Relaxed structures from a DFT study of the reaction TiCpCl3* → Ti(cyclo[CCHCHCHCH])Cl3* + H* on Al-terminated Al3Ti(110) precovered with 8.6 Cl per nm²

They can include metastable forms and reference structures, such as a clean host or a free molecule. Learned potentials proposed many of the starting structures, and made any amorphous part.

A slab (Al66Cl12Ti18), relaxed in rev-vdW-DF2 with the first 48 atoms held:
96
Lattice="10.842 0 0 -2.7105 12.9145 0 0 0 27.5" pbc="T T F"
Al 1.355 2.152 6
Al 4.066 2.152 6
Al 6.776 2.152 6
Al 9.487 2.152 6
Al -1.355 6.457 6
Al 1.355 6.457 6
Al 4.066 6.457 6
Al 6.776 6.457 6
Al -1.355 10.762 6
Al 1.355 10.762 6
Al 4.066 10.762 6
Al 6.776 10.762 6
Al 0 0 7.355
Ti 2.711 0 7.355
Al 5.421 0 7.355
Ti 8.132 0 7.355
Ti 0 4.305 7.355
Al 2.71 4.305 7.355
Ti 5.421 4.305 7.355
Al 8.132 4.305 7.355
Al 0 8.61 7.355
Ti 2.711 8.61 7.355
Al 5.421 8.61 7.355
Ti 8.131 8.61 7.355
Al 1.355 2.152 8.71
Al 4.066 2.152 8.71
Al 6.776 2.152 8.71
Al 9.487 2.152 8.71
Al -1.355 6.457 8.71
Al 1.355 6.457 8.71
Al 4.066 6.457 8.71
Al 6.776 6.457 8.71
Al -1.355 10.762 8.71
Al 1.355 10.762 8.71
Al 4.066 10.762 8.71
Al 6.776 10.762 8.71
Ti 0 0 10.066
Al 2.711 0 10.066
Ti 5.421 0 10.066
Al 8.132 0 10.066
Al 0 4.305 10.066
Ti 2.71 4.305 10.066
Al 5.421 4.305 10.066
Ti 8.132 4.305 10.066
Ti 0 8.61 10.066
Al 2.711 8.61 10.066
Ti 5.421 8.61 10.066
Al 8.131 8.61 10.066
Al 4.088 2.167 11.371
Al 6.762 2.174 11.418
Al 4.062 6.427 11.356
Al -1.348 6.479 11.373
Al 1.354 6.456 11.363
Al 6.779 6.452 11.442
Al -1.373 10.746 11.409
Al 6.796 10.74 11.417
Al 1.374 2.167 11.496
Al 9.464 2.167 11.507
Al 4.094 10.748 11.489
Al 1.334 10.751 11.483
Ti 2.716 8.579 12.727
Ti 2.702 0.008 12.807
Ti 8.126 0.002 12.783
Al 5.411 0.061 12.787
Ti -0.006 4.342 12.761
Ti 5.398 4.315 12.802
Al 2.696 4.45 12.786
Al 8.106 4.388 12.846
Al 0.015 8.505 12.834
Ti 8.154 8.593 12.806
Al 8.135 12.855 12.8
Al 5.439 8.502 12.858
Al 3.682 2.202 13.922
Al -1.341 6.405 14.017
Al -0.975 10.74 14.02
Al 7.051 2.196 14.07
Al 1.32 6.434 14.102
Al 4.081 6.479 14.067
Al 6.458 10.731 14.052
Al 6.794 6.44 14.266
Cl 2.675 9.945 14.75
Cl 0.066 2.937 14.818
Al 9.307 0.987 14.889
Al 4.233 11.941 14.892
Al 1.552 0.95 15.029
Al 1.18 12.018 14.979
Cl 5.247 3.208 15.277
Cl 8.2 9.696 15.253
Cl 2.735 6.351 16.003
Cl 8.096 2.354 16.283
Cl 5.398 10.583 16.307
Cl 6.708 6.483 16.443
Cl 10.693 0.107 16.478
Cl 0.059 10.789 16.485
Cl 2.79 12.755 16.501
Cl 2.607 1.895 16.718
